Simulation summary

Within r2SCAN, CaLaNi₂In₄ intermetallic (space group Amm2) is found to have a shear modulus G of 30.9 GPa, a modulus of elasticity of 80.6 GPa, a lateral contraction ratio ν of 0.30, a density of 7.14 g cm⁻³, a K of 64.5 GPa and a universal anisotropy index (5G_V/G_R + K_V/K_R − 6) of 1.1.
Within r2SCAN, ordered Zr₀.₅Ti₀.₅NiGe₂ (space group P4mm) is found to have a shear modulus G of 79.6 GPa, a modulus of elasticity of 199 GPa, a lateral contraction ratio ν of 0.25, a density of 7.40 g cm⁻³, a K of 131 GPa and a universal anisotropy index (5G_V/G_R + K_V/K_R − 6) of 0.34.
Within r2SCAN, HfTa₃Mo₄ intermetallic (space group P4/mmm) is found to have a shear modulus G of 55.6 GPa, a modulus of elasticity of 154 GPa, a lateral contraction ratio ν of 0.38, a density of 13.5 g cm⁻³, a K of 218 GPa and a universal anisotropy index (5G_V/G_R + K_V/K_R − 6) of 0.58.
Within r2SCAN, HO₈P₂RbZn₂ (space group P1̄) is found to have a shear modulus G of 16.2 GPa, a modulus of elasticity of 43.2 GPa, a lateral contraction ratio ν of 0.33, a density of 3.25 g cm⁻³, a K of 42.1 GPa and a universal anisotropy index (5G_V/G_R + K_V/K_R − 6) of 0.44. In the lab, it shows a density of 3.253 g/cm³ (single crystal, 293 K, X-ray density, single-crystal X-ray diffraction).